DFT results

Formula & Symmetry & Case & Functional & Remark & Result \\
\hline
amorphous InGaZnO$_{4}$ generated with a cooling rate of 3 K/ps & - & O atom (bonded to 1 In, 1 Ga and 2 Zn; 3.50 Å from the defect) at interstitial H (charge +1; as a hydroxyl; nearest metals Zn at 2.4 Å, Zn at 2.5 Å, In at 2.6 Å, Ga at 2.9 Å and In at 3.0 Å) & r2SCAN & such values missed their lab check; a learned potential made the glass; includes a lasting rearrangement of the glass & ¹⁷O C_Q 4.04 MHz; EFG tensor asymmetry 0.40 \\
hydrogenated amorphous silicon carbide (SiC:H) with 42% H (modelled as Si40C44H60) & - & one H2 molecule, at one cell's lowest site, centred 2.74 Å from the nearest atom of the undisturbed glass, closest contact H to H 2.60 Å & PBE0-D3(BJ) on r2SCAN+rVV10 geometries & not checked against measurements; the glass is a bond-switching model & solution energy (relative to the free gas, negative if bound) -0.16 eV \\
Bi segregant at the Ta-terminated Cu(111)/WC-type TaN(0001) coincidence interface & - & A = 0.66 nm² per solute, coincidence lattice of 4:3 surface meshes, azimuthal rotation 30°, TaN strained by -0.6% and -0.6% & PBEsol & the same calculation in r2SCAN missed its lab check; an idealized interface, with no sites tried inside the TaN; the conductor would break within itself first & Δ(2γ_int) per solute atom in the Rice-Wang model, solute on the TaN fracture surface (negative = embrittling) -3.53 eV \\
wurtzite AlN(0001) thin-film capacitor with its top and bottom Mo(110) electrodes shorted together & - & 8 cation planes thick, bcc Mo strained to fit the film, abrupt single-domain model, polarized from bottom to top, with one N moved from the film's outermost layer into the electrode at the top interface, one per 42 Å², neutral cell & r2SCAN+rVV10 & not checked against measurements & d(vacancy–nearest N) after relaxation 2.97 Å; d(vacancy–nearest Mo) after relaxation 2.65 Å; d(vacancy–nearest Al) after relaxation 1.98 Å; distance from the moved N to the nearest Mo (after relaxation) 2.00 Å \\
gas-phase reaction Fe(CO)4(NMe3) → Fe(CO)3(NMe3) + CO & - & - & CCSD(T)//PBE0-D3(BJ) & a ground state's spin is unsure; a large T1 diagnostic; the program warned about an electronic state & bond dissociation energy at 298 K (as an enthalpy) 134.3 kJ/mol \\
CHOH on CH/Ir(111) at a precoverage of 7.8 CH/nm² & - & slab area 1.03 × 10⁻¹⁴ cm² per cell & rev-vdW-DF2 & - & nearest surface Ir distance from adsorbate C 1.90 Å; C–H bond length in the adsorbate 1.10 Å; C–O bond length in the adsorbate 1.32 Å; O–H bond length in the adsorbate 1.01 Å \\
t-Hf$_{0.5}$Zr$_{0.5}$O$_{2}$:Al (P42/nmc) with 6.25% Al on the cation sublattice and 1.56% charge-compensating V_O on the O sublattice & - & epitaxially strained to the (111) plane of the polar phase at 0% biaxial strain, in its own lowest-energy orientation, single Hf$_{15}$Zr$_{15}$Al$_{2}$O$_{63}$ SQS & r2SCAN & not checked against measurements; the tetragonal cell is distorted, and is tetragonal only on average & shortest lattice parameter of the pseudocubic cell 5.084 Å; middle pseudocubic lattice parameter 5.093 Å; length of the longest pseudocubic cell edge 5.234 Å \\
F on O's site in amorphous In-Ga oxide (In:Ga = 2:1) & - & at an O site originally bonded to Ga at 1.92 Å, Ga at 1.93 Å, In at 2.12 Å, In at 2.17 Å & DD-PBE0 & a learned potential made the glass; not checked against measurements; one site in one model & (-1/+1) defect level below the bottom of the conduction band -1.15 eV \\
electron-induced fragmentation of gas-phase CoCl into Cl⁺, a neutral cobalt atom and 2 outgoing electrons & - & - & ωB97M-V//ωB97X-D3(BJ) & not checked against measurements; the double hybrid and the other functionals disagree & thermochemical threshold at 0 K 17.15 eV \\
vacuum-separated ZrO$_{2}$ (001) slab containing 6 cation planes and constructed from the non-centrosymmetric orthorhombic structure (space group Pca2_1) & - & polar axis c, 1×2 cell, with 2 × (OH⁻ added on the positive face and H⁺ added on the negative face), doped with 1 Ge for Zr per 53 Å² cell, dopants in the middle layers & r2SCAN+rVV10 & not checked against measurements & energy of solution of germanium from rutile GeO$_{2}$, forming monoclinic ZrO$_{2}$ 0.792 eV per Ge \\
anatase TiO$_{2}$(001) hydroxylated to 4.7 terminal OH per nm² & - & etch step *Ti + *OH + HBr(g) → *Ti-Br + H2O(g) (HBr turning OH into H2O), periodic surface cell, 1.28 nm² in area & HSE06-D3(BJ)//r2SCAN+rVV10 & not checked against measurements; a barrierless path may exist; a better way to the gas may need less; a higher saddle may lie on the way; the saddle covers only a later part of the step & largest cumulative energy rise from any state to a later one on the reaction and desorption pathway 1.89 eV \\
gaseous NbBr2 & - & name: niobium dibromide & B2GP-PLYP-D3(BJ)//ωB97X-D3(BJ) & the doublet is spin-contaminated, so the true gap may differ much & E$_{elec}$(S = 1/2) − E$_{elec}$(S = 3/2) 0.55 eV \\
atomic O adsorbed on Mo/N-terminated β-Mo2N(001) & - & - & r2SCAN+rVV10//rev-vdW-DF2 & the same calculation in rev-vdW-DF2 missed its lab check & E$_{form}$ using H$_{2}$O gas and H$_{2}$ gas as references -0.90 eV \\
parallel bilayer MoS$_{2}$ on the sliding pathway with initial state AbA BcB and final state AbA CaC & - & 2 GPa out-of-plane compression, bottom-to-top site notation, anions capitalized & optB86b-vdW & not checked against measurements; sensitive to the choice of valence shells & line energy of a shear domain wall in the Frenkel-Kontorova model 1.246 eV/nm; E$_{DW}$ (tensile wall, FK model) 2.013 eV/nm; tensile domain wall thickness in the FK model 4.78 nm \\
HfO2 & Pca21 & vacancy of Hf, net spin 0 μB at charge -2 and 1 μB at charge -3, in a metastable form at charge -3 & HISS & a lower electronic state was found; one charge is never the lowest (negative U); from an extrapolated curve; such values missed their lab check & Franck–Condon relaxation energy in charge state -3 after a vertical transition from charge state -2 5.16 eV \\
SiH$_{3}$I* ⟶ SiH$_{2}$I* + H* dissociation on the mixed Ru/Si-terminated (110) facet of RuSi (CsCl type) & - & - & harmonic transition-state theory on optB88-vdW//rev-vdW-DF2 & the same calculation in rev-vdW-DF2 missed its lab check on barriers; it probably has a faster way to split & log10 of the reverse rate constant in s⁻¹ at 300 °C, per site at unit coverages 8.8; log10 of the reactive sticking probability at 300 °C 0.0 \\
reaction TiI4* + Si* → TiI3* + SiI* on Si/Ti-terminated C54-TiSi2(131) (axes a < b < c) & - & - & r2SCAN+rVV10//rev-vdW-DF2 & this method puts whole depositions too far uphill; the surface itself rearranges & ΔE$_{rxn}$ (species adsorbed separately) 0.53 eV \\
Mo(CH2CHCH2)(CO)2* dissociation into Mo(CO)2* and CH2CHCH2* on Mo(321) & - & - & optB88-vdW//rev-vdW-DF2 & this method puts whole depositions too far uphill & ΔE$_{rxn}$ (species adsorbed separately) -0.18 eV \\
unsupported (112) nanosheet comprising 7 cationic layers of t-Hf$_{0.5}$Zr$_{0.5}$O$_{2}$ (P42/nmc) & - & indices based on a 3.6 × 3.6 × 5.2 Å unit cell, layered Hf/Zr ordering, bare surfaces & r2SCAN+rVV10 & not checked against measurements; the film left that phase as it relaxed, and what it became depends on the search & avg. bond length of surface O (CN = 2) 2.01 Å; mean Bader charge of 2-coordinate oxygen at the surface -1.26 e; avg. bond length of surface O (CN = 3) 2.11 Å; mean Bader charge of 3-coordinate oxygen at the surface -1.31 e \\
CH$_{4}$-adsorbed slab of hydroxylated β-Ga$_{2}$O$_{3}$(010) with 5.8 terminal OH and 5.8 bridging OH per nm² & - & molecular adsorbate, areal density 0.73 nm⁻² & HSE06-D3//r2SCAN+rVV10 & not checked against measurements & electronic adsorption energy ΔE$_{ads}$, exothermic negative -0.24 eV \\
clean α-Al$_{2}$O$_{3}$(0001) surface & - & ordered monolayer of the sulfonic acid C8H18O3S (R-SO3H → RSO3* + H*, R = octyl, H* on a surface anion), areal density 3.41 nm⁻², 2-molecule supercell & rev-vdW-DF2 & not checked against measurements & SAM formation energy per molecule vs the unfunctionalized surface and gas-phase precursor (negative if exothermic) -3.44 eV; SAM formation energy per area vs the unfunctionalized surface and gas-phase precursor (favorable when negative) -11.7 eV/nm² \\
amorphous 1:2:1 indium-gallium-zinc oxide & - & O atom (bonded to 2 In, 1 Ga and 1 Zn; 2.96 Å from the defect) at interstitial H (charge -1; as a hydroxyl; nearest metals Ga at 2.3 Å, In at 2.4 Å, Ga at 2.6 Å, Zn at 2.6 Å and In at 2.6 Å) & r2SCAN & such values missed their lab check; a learned potential made the glass; metals trap two of the electrons, and in HSE06 such forms are almost never as stable as charge +1; includes a lasting rearrangement of the glass & ¹⁷O C_Q 2.35 MHz; EFG tensor asymmetry 0.66 \\
In$_{2}$O$_{3}$ (space group Ia-3) with 6.25% of the In atoms replaced by Ti (1.9×10²¹ cm⁻³) & - & periodically repeated neutral dopants, site with 6 O neighbors and point symmetry 2, r2SCAN lattice constants of the pristine host, no SOC & r2SCAN & the same calculation in HSE06 missed its lab check; another form is close in energy, and other methods may prefer it & optical band gap widening of the undoped host with the same number of electrons in the rigid-band model 1.716 eV; optical effective mass for the same electron doping modeled by a rigid Fermi-level shift in the undoped host 0.463 m_e; rigid-band unscreened plasma energy of the pristine host at equal electron density 2.38 eV \\
amorphous SiCN:H dielectric whose H atomic fraction is 39% (represented by Si$_{36}$N$_{22}$C$_{28}$H$_{54}$) & - & reaction Si-N + H2 → Si-H + H-N of one molecule with one Si-N bond, for a single Si–N bond of 1.73 Å chosen as representative, the attacked Si having 2 N and 2 C nearest neighbours and the leaving N having 1 H and 2 Si, at 121° and 123° to the bond & r2SCAN+rVV10 & this method missed its lab check on reaction energies; the glass is a bond-switching model & free energy change of the reaction at 25 °C with every gaseous species at 1 bar 1.73 eV; free energy change of the reaction at 400 °C with every gaseous species at 1 bar 2.19 eV; free energy change of the reaction at 900 °C with every gaseous species at 1 bar 2.82 eV \\